Simulation summary

* a (111) superlattice of perovskite SrTiO3 and SrSnO3, 3 and 1 cation planes in turn, stress-free, space group C2/m, pseudocubic axes a ≤ b ≤ c: PBEsol on r2SCAN+rVV10 geometries (remark: not checked against measurements) mean Born effective charge of Sr along a 2.51 e, mean Born effective charge of Sr along b 2.56 e, mean Born effective charge of Sr along c 2.56 e, mean Born effective charge of Ti along a 6.77 e, mean Born effective charge of Ti along b 6.71 e, mean Born effective charge of Ti along c 6.71 e
* gas-phase reaction ZnH(OtBu) → ZnH + OtBu: ωB97M-V//PBE0-D3(BJ) (remark: not checked against measurements; unsure, as CCSD(T) disagrees) bond dissociation enthalpy at 298 K 371.3 kJ/mol, Gibbs energy of reaction at 298 K and 1 bar 326 kJ/mol, Gibbs energy of reaction at 500 K and 1 bar 294 kJ/mol, Gibbs energy of reaction at 700 K and 1 bar 261 kJ/mol
* SiH₄ on W(110) bearing a (2×1) half layer of O at threefold sites, coverage 0.88 per nm², reacted: split into SiH3 (on W) and H (on W), 1 Si-H bond opened: RPBE (remark: not checked against measurements; other products may be lower) reactive adsorption energy from the gas (negative if exothermic) -0.67 eV
* In-Ga-Zn oxide (amorphous, 4:2:3 metal atomic ratio), O atom (bonded to 2 In and 1 Ga; 1.74 Å from the defect) at an O vacancy holding two H (charge +2; as one H on metal and a hydroxyl; the missing O was bonded to 3 In; nearest metals In at 2.0 Å, In at 2.2 Å, In at 2.2 Å, Ga at 3.0 Å and Zn at 3.1 Å): r²SCAN (remark: such values missed their lab check; a learned potential made the glass) quadrupole coupling C_Q of ¹⁷O 4.10 MHz, field-gradient asymmetry η 0.63
* the aqueous cleavage of the Si-O bond of C8H24O4Si4 (SMILES C[Si]1(C)O[Si](C)(C)O[Si:1](C)(C)[O:2][Si](C)(C)O1, between its mapped atoms) by acid hydrolysis with H3O⁺, 3 further explicit waters, etchant at 1 mol/L, associative path: r2SCAN-D4/SMD//B3LYP-D4 (remark: this method missed its lab check; the change with temperature is unreliable; probably too high, as the hydronium must stay beside the bond) log10 of the Eyring rate per bond in s⁻¹ (80 °C, 1 mol/L of etchant) -3.6, log10 of the Eyring rate per bond in s⁻¹ (160 °C, 1 mol/L of etchant) -2.6
* bare monoclinic ZrO2(-111), C atom (bonded to O and 2 C) of intact adsorbed hexafluoroacetylacetone (enol), coverage 0.75 per nm²: r2SCAN ΔSCF on r2SCAN+rVV10 geometries (remark: its lab check passed, but had no case like this; at best metastable, as a reacted form is lower) core-level C 1s binding energy (from the vacuum level of the adsorbate-free surface, calibrated to one measured line) 291.91 eV
* the reaction Ru(chd)(CO)3* → Ru(chd)(CO)2* + CO* on Ru(0001) precovered with 10.1 H per nm², 1.59 nm² cell, chd: 1,3-cyclohexadiene: optB88-vdW//rev-vdW-DF2 (remark: the same calculation in rev-vdW-DF2 missed its lab check on clean surfaces' barriers; the search may have missed a lower arrangement of the layer; no saddle was found on the path; the top lies below the separated reactants or products) energy of the proposed path's top above the adsorbed reactant -0.05 eV, energy of the proposed path's top relative to the gas-phase reactant -2.91 eV, energy of the proposed path's top less that on the clean surface, both relative to the gas 0.43 eV
* vacancy-compensated Sc-doped HfO₂ in the antipolar Pbca structure, 6.25% Sc on cation sites, 1.56% V_O on O sites, no applied stress, one SQS realization with cell contents Hf₃₀Sc₂O₆₃: r2SCAN+rVV10 volume per cation site 32.93 Å³
* aqueous [In(C10H12N2O8)(OH)]²⁻, distorted capped trigonal prismatic, singlet, ligand bound by 2 amine N and 4 carboxyl O; ligand, in any protonation state: ethylenediaminetetraacetate: ωB97M-V/SMD//B3LYP-D4 with no outer waters lowest Wiberg bond order from In to the ligand's carboxyl O 0.27, highest Wiberg bond order from In to the ligand's carboxyl O 0.32, lowest Wiberg bond order from In to the ligand's amine N 0.24, highest Wiberg bond order from In to the ligand's amine N 0.25, Wiberg bond order from In to hydroxide 0.53
* otherwise bare NiSi(010) slab (Pnma, with b the smallest lattice parameter) carrying 3.5 I adatoms per nm², 1.13 nm² supercell: r2SCAN+rVV10 (remark: a rebuilt layer, which a real surface needn't reach; the starting surface has a lower form) work function 4.64 eV, change in work function from the unmodified surface -0.15 eV
* Ge-I, V_Ge defect, at the measured lattice, charge -1, spin 1/2, about Cs symmetry, nucleus: Ge with 3 Ge at 2.48 to 2.57 Å, 3.49 Å from the atom with the most spin, mean of 2 alike: HSE06 (remark: probably depends on the cell's size; sensitive to the k-mesh; the isotropic part lacks core polarization) principal ⁷³Ge hyperfine value (smallest in size) -17.4 MHz, principal ⁷³Ge hyperfine value (middle in size) -18.2 MHz, principal ⁷³Ge hyperfine value (largest in size) -21.7 MHz
* the reaction chain-C6* → 2 CCC* on Co/Si-terminated CoSi(100), chain-C6: a chain of bare carbon atoms: RPBE//rev-vdW-DF2 (remark: the barrier may be far too high, as the path may not begin at the reactant's lowest pose) activation barrier from the adsorbed reactant 2.07 eV
* rhombohedral Al₅Mo in R-3c, V_Al defect, Wyckoff multiplicity 12, site symmetry 3.: PBEsol + dilute-defect thermodynamics (remark: the same calculation in r2SCAN missed its lab check on diffusion in compounds) effective (Arrhenius) formation energy at 300 °C (stoichiometric crystal) 1.11 eV, effective (Arrhenius) formation energy at 300 °C (0.2 at.% excess Al) 1.26 eV, effective (Arrhenius) formation energy at 300 °C (0.2 at.% excess Mo) 0.74 eV
* tin-doped Hf₀.₅Zr₀.₅O₂, monoclinic P21/c polymorph, 12.5% cation-site doping, no applied stress, one SQS realization with cell contents Hf₁₄Zr₁₄Sn₄O₆₄: HSE06 on r2SCAN+rVV10 geometries (remark: not checked against measurements) computed band gap (counting any defect levels) 5.13 eV
* a-In-Ga-O (cation ratio In:Ga = 1:1), O atom (bonded to 3 In and 1 Ga; 3.22 Å from the defect) at an O vacancy (charge 0; the missing O was bonded to 3 In; nearest metals In at 1.7 Å, In at 1.9 Å, In at 2.6 Å, Ga at 3.4 Å and Ga at 3.5 Å): HSE06 on r2SCAN geometries (remark: such values missed their lab check; a learned potential made the glass) quadrupole coupling C_Q of ¹⁷O 1.01 MHz
* polar orthorhombic (Pca21) Hf0.5Zr0.5O2 with Ge on 6.25% of the cation sites, (111) film at -2% biaxial strain, one quasi-random Hf15Zr15Ge2O64 cell, single domain, axis 1 the long one and 3 along the polarization as counted from fluorite: r²SCAN (remark: not checked against measurements) piezoelectric constant d33,f of a clamped film (along its normal) -12.85 pm/V